Calculated properties

Task: estimate the scalar-relativistic r2SCAN result for a free pair of neutral potassium and calcium atoms (energetically most favorable electronic state identified).
Answer: E(HOMO) at a distance of 1.1 Å -3.19 eV, E(HOMO) at a distance of 1.2 Å -2.09 eV, E(HOMO) at a distance of 1.3 Å -2.42 eV, E(HOMO) at a distance of 1.4 Å -2.27 eV, E(HOMO) at a distance of 1.5 Å -2.17 eV and E(HOMO) at a distance of 1.6 Å -2.08 eV

Task: estimate the scalar-relativistic r2SCAN result for a free pair of neutral oxygen and iodine atoms (energetically most favorable electronic state identified).
Answer: E(HOMO) at a distance of 0.2 Å -2.45 eV, E(HOMO) at a distance of 0.25 Å -2.60 eV, E(HOMO) at a distance of 0.3 Å -3.01 eV, E(HOMO) at a distance of 0.35 Å -3.90 eV, E(HOMO) at a distance of 0.4 Å -4.30 eV and E(HOMO) at a distance of 0.45 Å -3.91 eV

Task: estimate the scalar-relativistic r2SCAN result for a free pair of neutral sulfur and iodine atoms (energetically most favorable electronic state identified).
Answer: E(HOMO) at a distance of 2 Å -5.18 eV and E(HOMO) at a distance of 2.2 Å -5.57 eV

Task: estimate the scalar-relativistic r2SCAN result for a free pair of neutral argon and titanium atoms (energetically most favorable electronic state identified).
Answer: E(HOMO) at a distance of 1.1 Å -3.99 eV, E(HOMO) at a distance of 1.2 Å -3.34 eV, E(HOMO) at a distance of 1.3 Å -3.15 eV, E(HOMO) at a distance of 1.4 Å -3.10 eV, E(HOMO) at a distance of 1.5 Å -3.14 eV and E(HOMO) at a distance of 1.6 Å -3.24 eV

Q: What does scalar-relativistic r2SCAN give for a free pair of neutral boron and vanadium atoms (energetically most favorable electronic state identified)?
A: The E(HOMO) at a distance of 1.4 Å is -3.76 eV, the E(HOMO) at a distance of 1.5 Å is -3.83 eV and the E(HOMO) at a distance of 1.6 Å is -3.70 eV.

Q: What does scalar-relativistic r2SCAN give for a free pair of neutral germanium and lanthanum atoms (energetically most favorable electronic state identified)?
A: The E(HOMO) at a distance of 2.2 Å is -3.46 eV and the E(HOMO) at a distance of 2.4 Å is -3.42 eV.

Task: estimate the scalar-relativistic r2SCAN result for a free pair of neutral magnesium and mercury atoms (energetically most favorable electronic state identified).
Answer: E(HOMO) at a distance of 0.25 Å -3.39 eV, E(HOMO) at a distance of 0.3 Å -4.03 eV, E(HOMO) at a distance of 0.35 Å -4.42 eV, E(HOMO) at a distance of 0.4 Å -6.07 eV, E(HOMO) at a distance of 0.45 Å -5.92 eV and E(HOMO) at a distance of 0.5 Å -5.51 eV

Q: What does scalar-relativistic r2SCAN give for an isolated pair of neutral Be and Te atoms (lowest electronic state found)?
A: The E(HOMO) at a distance of 0.125 Å is -2.23 eV, the E(HOMO) at a distance of 0.15 Å is -1.20 eV, the E(HOMO) at a distance of 0.2 Å is -7.78 eV, the E(HOMO) at a distance of 0.25 Å is -7.27 eV, the E(HOMO) at a distance of 0.3 Å is -6.53 eV and the E(HOMO) at a distance of 0.35 Å is -5.82 eV.

Task: estimate the scalar-relativistic r2SCAN result for a free pair of neutral argon and yttrium atoms (energetically most favorable electronic state identified).
Answer: E(HOMO) at a distance of 3.25 Å -3.07 eV and E(HOMO) at a distance of 3.5 Å -3.12 eV

Task: estimate the scalar-relativistic r2SCAN result for an isolated pair of neutral Li and Ir atoms (lowest electronic state found).
Answer: E(HOMO) at a distance of 1.5 Å -5.23 eV, E(HOMO) at a distance of 1.6 Å -5.14 eV, E(HOMO) at a distance of 1.8 Å -4.61 eV and E(HOMO) at a distance of 2 Å -4.20 eV

Q: What does scalar-relativistic r2SCAN give for a free pair of neutral calcium and mercury atoms (energetically most favorable electronic state identified)?
A: The E(HOMO) at a distance of 0.7 Å is -3.71 eV, the E(HOMO) at a distance of 0.8 Å is -3.62 eV, the E(HOMO) at a distance of 0.9 Å is -3.71 eV, the E(HOMO) at a distance of 1 Å is -3.78 eV, the E(HOMO) at a distance of 1.1 Å is -3.76 eV and the E(HOMO) at a distance of 1.2 Å is -3.66 eV.

Task: estimate the scalar-relativistic r2SCAN result for an isolated pair of neutral Be and Ru atoms (lowest electronic state found).
Answer: E(HOMO) at a distance of 0.4 Å -5.58 eV, E(HOMO) at a distance of 0.45 Å -5.26 eV, E(HOMO) at a distance of 0.5 Å -4.98 eV, E(HOMO) at a distance of 0.6 Å -4.63 eV, E(HOMO) at a distance of 0.7 Å -4.39 eV and E(HOMO) at a distance of 0.8 Å -4.16 eV